Lu5ScWO12 (P1) was studied in PBEsol, where its min. optical phonon freq. at Γ (imag. as negative) equals 81.28 cm-1, its orientationally averaged electronic relative permittivity ε_r,∞ equals 4.878 and its zero-frequency electronic refractive index (directional average) equals 2.209. WTe3Se8 (R-3m) (at 4 GPa) was studied in rVV10, where its min. optical phonon freq. at Γ (imag. as negative) equals 43.37 cm-1. CsScTe2 (R3m) was studied in HSE06, where its theoretical band gap equals 1.71 eV. Within SevenNet-l3i5 (machine-learned potential), Pb2CdSnTe4 (R3m) (-1% uniaxial strain along [0001]) is found to have a min. optical phonon freq. at Γ (imag. as negative) of 24.76 cm-1. MoRu7 (P-6m2) was studied in r2SCAN, where its theoretical band gap equals 0.00 eV. Within RS-DDH, YAlCO (R-3m) is found to have a theoretical band gap of 1.32 eV. TiMoSb (I4mm) was studied in LDA, where its theoretical band gap equals 0.00 eV. Within TASK, MgCdZn3S5 (R3m) is found to have a harmonic mean of the directional hole effective masses of 0.683 m0. Within r2SCAN, CaPbSe2 (P4/mmm) (on the lattice of SrPbSe2) is found to have a theoretical lowest direct bandgap of 1.175 eV. Nb2CSb (R-3m) was studied in PBEsol, where its room-temperature resistivity equals 35.0 μΩ·cm. Na2PbSnCl6 (R3) was studied in TASK (remark: doubtful), where its electron effective mass m* equals 1.11 m0. Within vdW-DF2, CuAgGa4As2Te4 (C222) is found to have a formation enthalpy of -0.28 eV per atom.